DFT results

Pd2SrP4 (I4/mmm, No. 139) by r2SCAN → energy of formation -0.71 eV per atom
NiTe (R3m, No. 160), Se at the Te position, 1-in-15 replacement by LDA → density of states within about 0.4 eV of the Fermi level 0.581 states/eV per atom
CuAu (Pmma, No. 51), neutral Cu vacancy defect, supercell of 32 atoms by r²SCAN+rVV10 → density of states within about 0.4 eV of the Fermi level 0.270 states/eV per atom
Nb2BaNaO6 (P4/mmm, No. 123), Sr at the Ba position, 25% Sr doping by PBEsol+DMFT → largest lasting moment of a d shell in the paramagnet 0.111 μB, largest instantaneous moment of a d shell 1.423 μB
Ca2SrP2 (P-3m1, No. 164) by PBEsol (remark: doubtful: it relaxed to a cell whose proportions differ from the given one's by over 8%) → shear modulus (Hill average) 23.82 GPa, Young's modulus (Hill average) 60.45 GPa, Poisson's ratio (Hill average) 0.269, longitudinal speed of sound in a polycrystal 5.237 km/s, transverse speed of sound in a polycrystal 2.945 km/s, elastic Debye temperature 322.1 K
CrSeBr (P3m1, No. 156) by rVV10 → lattice constant a 3.655 Å, lattice constant c 6.110 Å, density 4.953 g/cm³, mean distance to the nearest neighbour 2.554 Å, mean spacing of the layers 6.109 Å
WSTe (Imm2, No. 44), sheet, 2L by rVV10 → ionization potential 4.89 eV
β-Cu4Ti(001), 12.8 Å thick film by r2SCAN → surface energy 2.06 J/m²
In2Ga4As5Sb (Pm), neutral Ga-on-As antisite (site 3 of 5), 48-atom cell, from the pure elements by PET-OMAD-S (machine-learned potential) → defect formation energy 1.46 eV
ZrScP2 (R-3m, No. 166), neutral Sc vacancy defect, 52-atom host supercell, chemical potentials taken from the elemental phases by PET-MAD-S 1.6 (machine-learned potential) → defect formation energy 3.39 eV
CuBC4N4 (P-43m, No. 215), Sc at the Cu position, 1-in-4 replacement by r2SCAN → lattice constant a 5.449 Å, mean distance from the doped site to its 4 nearest neighbours 2.125 Å, change in volume per atom 3.596 %
Ni3GaTe2 (P63/mmc), sheet, 2 layers by r²SCAN+D3(BJ) → mean distance to the nearest neighbour 2.444 Å, height between the outermost atoms 13.05 Å, mean spacing of the layers 8.049 Å
ordered Pd2Al0.5Ga0.5S3 (P1, No. 1) by PBEsol → energy of formation -0.53 eV per atom
Lu3ScH4O4Se4 (Cm) by MACE-MPA-0+D3(BJ) (machine-learned potential) → transverse speed of sound in a polycrystal 2.102 km/s, elastic Debye temperature 284.0 K
ScFeSi (I4/mmm) by r2SCAN → energy of formation -0.53 eV per atom
InZnAsTe (R3m, No. 160) by MS0 → hole mass (harmonic mean over directions) 0.340 m_e
NiMnP(100) (P4/nmm, No. 129), 8.4 Å thick film by LDA → density of states within about 0.2 eV of the Fermi level 0.606 states/eV per atom, spin polarisation near the Fermi level -15.87 %, largest spin moment on one atom 3.878 μB
CdGa2SnO6 (C2/c) by HISS → calculated widest gap near the Fermi level 4.248 eV, calculated gap between filled and empty levels 4.248 eV
MoTe2 (P-6m2), sheet, 2 layers by OFR2 (remark: doubtful) → hole mass (harmonic mean over directions) 4.216 m_e
Mg7Au (Fm-3m), Ca substituting for Mg (next to 12 Mg), 1 in 56 by r2SCAN (remark: doubtful) → density of states within about 0.4 eV of the Fermi level 0.447 states/eV per atom
Heusler GaRu2Mn(110) (Fm-3m, No. 225), 6.3 Å thick film by PBEsol+DMFT (remark: not the ground state) → largest lasting moment of a d shell in the paramagnet 3.528 μB, largest instantaneous moment of a d shell 3.709 μB
Pt2Pd4In (C2/m), (110) surface, 10.7 Å film by HSE06 (remark: doubtful: it includes the strain energy of another functional's geometry) → surface energy 1.66 J/m²
wurtzite GaP (P6_3mc, No. 186), Co at the Ga position, 1-in-18 replacement by SevenNet-0 (machine-learned potential) → substitution energy 0.97 eV
Al5NAs3Sb (Cm, No. 8) by PET-OMAD-S (machine-learned potential) → bulk modulus 73 GPa